Calculated properties

* MoRh5 (P-62m): DFT-PBEsol (remark: without LO-TO splitting) maximum zone-center phonon frequency (no LO-TO splitting) 252 cm⁻¹
* tetragonal Zn4OTeS2 (P-42m, tetragonal): DFT-r2SCAN ΔE_f -0.9 eV atom⁻¹